Computed values

We ran r2SCAN shifted to the HSE06 gap on triclinic Na₂PdSnF₈ (P-1) and found that its onset of direct absorption at 1 per μm is 3.71 eV, its computed onset above band gap is 0.08 eV, its onset of direct absorption at 10 per μm is 6.96 eV, its direct absorption at 589 nm is 0.00 per μm and its efficiency of an ideal solar cell 0.5 μm thick by direct absorption is 0.5 %.

We ran r2SCAN shifted to the HSE06 gap on trigonal Li₂PbF₆ (P-31m) and found that its onset of direct absorption at 1 per μm is 5.48 eV, its computed onset above band gap is 0.10 eV, its onset of direct absorption at 10 per μm is 5.76 eV, its direct absorption at 589 nm is 0.00 per μm and its efficiency of an ideal solar cell 0.5 μm thick by direct absorption is 0.0 %.

When tetragonal Cs₂RbScF₆ (I4/m) is calculated with r2SCAN shifted to the HSE06 gap, the onset of direct absorption at 1 per μm is 9.01 eV, the computed onset above band gap is 0.21 eV, the onset of direct absorption at 10 per μm is 9.31 eV, the direct absorption at 589 nm is 0.00 per μm and the efficiency of an ideal solar cell 0.5 μm thick by direct absorption is 0.0 %.

When Cs2HAsO4·2H2O (P21/c) is calculated with r2SCAN shifted to the HSE06 gap, the onset of direct absorption at 1 per μm is 6.66 eV, the computed onset above band gap is 0.59 eV, the onset of direct absorption at 10 per μm is 7.20 eV, the direct absorption at 589 nm is 0.00 per μm and the efficiency of an ideal solar cell 0.5 μm thick by direct absorption is 0.0 %.

We ran r2SCAN shifted to the HSE06 gap on CaY4Si3O13 (P63) and found that its onset of direct absorption at 1 per μm is 7.06 eV, its computed onset above band gap is 0.61 eV, its onset of direct absorption at 10 per μm is 7.39 eV, its direct absorption at 589 nm is 0.00 per μm and its efficiency of an ideal solar cell 0.5 μm thick by direct absorption is 0.0 %.

We ran r2SCAN+rVV10 shifted to the HSE06 gap on triclinic LiAl(IO₃)₄ (P-1) and found that its onset of direct absorption at 1 per μm is 5.06 eV, its computed onset above band gap is 0.15 eV, its onset of direct absorption at 10 per μm is 5.16 eV, its direct absorption at 589 nm is 0.00 per μm and its efficiency of an ideal solar cell 0.5 μm thick by direct absorption is 0.0 %.

When rhombohedral Cs₄La₃SmSe₈ (R-3m) is calculated with r2SCAN+rVV10 shifted to the HSE06 gap (remark: 4f levels left out), the onset of direct absorption at 1 per μm is 3.11 eV, the computed onset above band gap is 0.31 eV, the onset of direct absorption at 10 per μm is 3.30 eV, the direct absorption at 589 nm is 0.00 per μm and the efficiency of an ideal solar cell 0.5 μm thick by direct absorption is 3.3 %.

We ran r2SCAN+U shifted to the HSE06 gap on orthorhombic BaLu₂CoO₅ (Pnma) and found that its onset of direct absorption at 1 per μm is 4.05 eV, its computed onset above band gap is 0.12 eV, its onset of direct absorption at 10 per μm is 5.22 eV, its direct absorption at 589 nm is 0.00 per μm and its efficiency of an ideal solar cell 0.5 μm thick by direct absorption is 0.0 %.

We ran r2SCAN+rVV10 shifted to the HSE06 gap on monoclinic SiS₂ (P2₁/c) and found that its onset of direct absorption at 1 per μm is 4.42 eV, its computed onset above band gap is 0.30 eV, its onset of direct absorption at 10 per μm is 4.86 eV, its direct absorption at 589 nm is 0.00 per μm and its efficiency of an ideal solar cell 0.5 μm thick by direct absorption is 0.0 %.

When orthorhombic GaSeBr (Pmn2₁) is calculated with r2SCAN+rVV10 shifted to the HSE06 gap, the onset of direct absorption at 1 per μm is 3.34 eV, the computed onset above band gap is 0.08 eV, the onset of direct absorption at 10 per μm is 3.90 eV, the direct absorption at 589 nm is 0.00 per μm and the efficiency of an ideal solar cell 0.5 μm thick by direct absorption is 2.0 %.

When monoclinic Li₃CuAl₂O₆ (C2/m) is calculated with r2SCAN shifted to the HSE06 gap, the onset of direct absorption at 1 per μm is 3.09 eV, the computed onset above band gap is 0.08 eV, the onset of direct absorption at 10 per μm is 3.24 eV, the direct absorption at 589 nm is 0.00 per μm and the efficiency of an ideal solar cell 0.5 μm thick by direct absorption is 3.3 %.

When triclinic C₁₃H₁₁NS₂ (P-1) is calculated with r2SCAN+rVV10 shifted to the HSE06 gap, the onset of direct absorption at 1 per μm is 3.06 eV, the computed onset above band gap is 0.10 eV, the onset of direct absorption at 10 per μm is 3.08 eV, the direct absorption at 589 nm is 0.00 per μm and the efficiency of an ideal solar cell 0.5 μm thick by direct absorption is 3.8 %.